compound, space group, system, functional, remark, result
Fe₃Pt₄Ni₅, "P2/m, monoclinic", "neutral Pt-site vacancy (V(Pt)), 24-atom cell", GGA-PBEsol, -, electronic DOS in a window of about ±0.4 eV centered on the Fermi energy 0.935 states/eV per atom; spin polarization P close to the Fermi level -47.63 %; net spin magnetization integrated over the cell 27.48 μB; largest atomic spin magnetic moment 3.069 μB
MgZnO₂, "R-3m, rhombohedral", -, SevenNet-l3i5 (machine-learned potential), -, volume 9.9 Å³ per atom
SnGe, Pmma, "neutral Sn vacancy, 32-atom cell, Ge-rich", SevenNet-l3i5 (machine-learned potential), -, formation energy 1.05 eV
ZrV₂, "I4₁/amd, tetragonal", under -1.2% of biaxial strain in the (001) plane, r²SCAN, -, electronic DOS in a window of about ±0.4 eV centered on the Fermi energy 1.738 states/eV per atom
Hf₂TiSe₆, "P-3m1, trigonal", -, PBE+D3(BJ), -, lattice parameter along the a axis 3.648 Å; lattice constant c 17.97 Å
SnSb2Te4, -, sheet, optB88-vdW, -, VBM depth below vacuum 5.08 eV
NiAl₄, "C2/m, monoclinic", "neutral Ni-site vacancy (V(Ni)), 30-atom cell", GGA-PBEsol, -, average outward displacement of the defect's nearest neighbors 0.012 Å; greatest distance moved by any host atom 0.089 Å
perovskite CaRuO₃, -, -, HSE, -, total magnetic moment per atom 0.40 μ_B/atom
GeSiO₄ (100) surface, "P-42₁m, tetragonal", 6.5 Å film, GGA-PBEsol, doubtful: it includes the strain energy of another functional's geometry, specific surface energy 1.16 J/m²
LiTiO₂, "I4₁/amd, tetragonal", -, GGA-PBE, -, ΔHf -2.63 eV atom⁻¹
TiAsCl, P3m1, "neutral Ti vacancy, under +1% of biaxial strain in the (0001) plane, 27-atom cell, from the pure elements", PBE+D3(BJ), -, formation energy 2.92 eV
CuAl2-type Zr₂Fe (101) surface, -, 6.3 Å film, r²SCAN, -, specific surface energy 1.94 J/m²